1. intermediate in the aqueous oxidation of the Si-Si bond of SiF3-Si(SiH3)(GeH3)2 (a cluster model of SiGe) by peracetic acid, 3 further explicit waters, etchant at 1 mol/L, multistep oxidation; at this point: adduct: B3LYP-D4/C-PCM Si-Si distance (bond to the leaving group) 2.359 Å, Si-O distance (new bond) 1.819 Å, angle between the new bond and the bond to the leaving group 85 degrees
2. transition state in the aqueous oxidation of the Si-Si bond of SiH(SiH3)2-SiH3 (a cluster model of silicon) by H2O2 with H3O⁺, 3 further explicit waters, etchant at 1 mol/L, its parts already together, one-step oxidation; at this point: 2 Si-O bonds form, Si-Si breaks, O-O breaks and 3 H transfers: B3LYP-D4/C-PCM Si-Si distance (bond to the leaving group) 2.408 Å, magnitude of the imaginary frequency 316 cm-1, Si-O distance (forming bond) 2.677 Å, angle between the forming bond and the bond to the leaving group 44 degrees